## Cu2GeTe2Se (Imm2, no. 44)
DFT-HSE06 results
phonon mean-free-path at a normalised accumulated thermal conductivity of 0.5 at 300 K (Peierls–Boltzmann equation, HSE06): 79.5 nm
relative weight of four-phonon processes in the scattering of heat-conducting phonons at 300 K with the HSE06 hybrid functional: 12.7 %

## Sc3MoN4 (P2/c)
DFT-HSE06 results
phonon mean-free-path at a normalised accumulated thermal conductivity of 0.5 at 300 K (Peierls–Boltzmann equation, HSE06): 25.0 nm
fraction of the scattering of heat-carrying phonons arising from four-phonon (4ph) processes in an HSE06 Boltzmann transport calculation at 300 K: 11.2 %

## YNiF5 (C2/c, no. 15)
DFT-HSE06 results
phonon mean-free-path at a normalised accumulated thermal conductivity of 0.5 at 300 K (Peierls–Boltzmann equation, HSE06): 21.2 nm
fraction of the scattering of heat-carrying phonons arising from four-phonon (4ph) processes in an HSE06 Boltzmann transport calculation at 300 K: 15.8 %

## alpha-Cu3V2O8
DFT-HSE06 results
phonon mean-free-path at a normalised accumulated thermal conductivity of 0.5 at 300 K (Peierls–Boltzmann equation, HSE06): 29.2 nm
fraction of the scattering of heat-carrying phonons arising from four-phonon (4ph) processes in an HSE06 Boltzmann transport calculation at 300 K: 10.2 %

## 2H-CuCrO2
DFT-HSE06 results
phonon mean-free-path at a normalised accumulated thermal conductivity of 0.5 at 300 K (Peierls–Boltzmann equation, HSE06): 209.7 nm
fraction of the scattering of heat-carrying phonons arising from four-phonon (4ph) processes in an HSE06 Boltzmann transport calculation at 300 K: 9.8 %

## CuFeO3 (R-3)
DFT-HSE06 results
phonon mean-free-path at a normalised accumulated thermal conductivity of 0.5 at 300 K (Peierls–Boltzmann equation, HSE06): 60.5 nm
fraction of the scattering of heat-carrying phonons arising from four-phonon (4ph) processes in an HSE06 Boltzmann transport calculation at 300 K: 4.2 %

## double perovskite Sr2CuTeO6
DFT-HSE06 results
phonon mean-free-path at a normalised accumulated thermal conductivity of 0.5 at 300 K (Peierls–Boltzmann equation, HSE06): 6.1 nm
fraction of the scattering of heat-carrying phonons arising from four-phonon (4ph) processes in an HSE06 Boltzmann transport calculation at 300 K: 19.3 %

## GdNbO4 (C2/c)
DFT-HSE06 results
phonon mean-free-path at a normalised accumulated thermal conductivity of 0.5 at 300 K (Peierls–Boltzmann equation, HSE06): 16.4 nm
fraction of the scattering of heat-carrying phonons arising from four-phonon (4ph) processes in an HSE06 Boltzmann transport calculation at 300 K: 9.6 %
κ_L/κ_L,bulk for a grain size of 50 nm (HSE06, 300 K): 69.3 %

## La4Ge3 (I-43d, no. 220)
DFT-HSE06 results
phonon mean-free-path at a normalised accumulated thermal conductivity of 0.5 at 300 K (Peierls–Boltzmann equation, HSE06): 13.5 nm
fraction of the scattering of heat-carrying phonons arising from four-phonon (4ph) processes in an HSE06 Boltzmann transport calculation at 300 K: 8.2 %

## AgGe3Te4 (Pm)
DFT-HSE06 results
phonon mean-free-path at a normalised accumulated thermal conductivity of 0.5 at 300 K (Peierls–Boltzmann equation, HSE06): 2.3 nm
fraction of the scattering of heat-carrying phonons arising from four-phonon (4ph) processes in an HSE06 Boltzmann transport calculation at 300 K: 18.7 %

## BaTa4O6 (P4/mmm, no. 123)
DFT-HSE06 results
phonon mean-free-path at a normalised accumulated thermal conductivity of 0.5 at 300 K (Peierls–Boltzmann equation, HSE06): 29.3 nm
fraction of the scattering of heat-carrying phonons arising from four-phonon (4ph) processes in an HSE06 Boltzmann transport calculation at 300 K: 8.7 %

## HfSbTe (Immm, no. 71)
DFT-HSE06 results
phonon mean-free-path at a normalised accumulated thermal conductivity of 0.5 at 300 K (Peierls–Boltzmann equation, HSE06): 41.3 nm
fraction of the scattering of heat-carrying phonons arising from four-phonon (4ph) processes in an HSE06 Boltzmann transport calculation at 300 K: 6.5 %

## AlVO3 (R-3, no. 148)
DFT-HSE06 results
phonon mean-free-path at a normalised accumulated thermal conductivity of 0.5 at 300 K (Peierls–Boltzmann equation, HSE06): 48.0 nm
fraction of the scattering of heat-carrying phonons arising from four-phonon (4ph) processes in an HSE06 Boltzmann transport calculation at 300 K: 2.6 %

## GdCu2O4 (C2/c)
DFT-HSE06 results
phonon mean-free-path at a normalised accumulated thermal conductivity of 0.5 at 300 K (Peierls–Boltzmann equation, HSE06): 95.2 nm
fraction of the scattering of heat-carrying phonons arising from four-phonon (4ph) processes in an HSE06 Boltzmann transport calculation at 300 K: 2.7 %

## CaNiAs2O7 (P21/c)
DFT-HSE06 results
phonon mean-free-path at a normalised accumulated thermal conductivity of 0.5 at 300 K (Peierls–Boltzmann equation, HSE06): 16.3 nm
fraction of the scattering of heat-carrying phonons arising from four-phonon (4ph) processes in an HSE06 Boltzmann transport calculation at 300 K: 13.0 %

## MgMnTi2O6 (R3, no. 146)
DFT-HSE06 results
phonon mean-free-path at a normalised accumulated thermal conductivity of 0.5 at 300 K (Peierls–Boltzmann equation, HSE06): 48.7 nm
fraction of the scattering of heat-carrying phonons arising from four-phonon (4ph) processes in an HSE06 Boltzmann transport calculation at 300 K: 5.1 %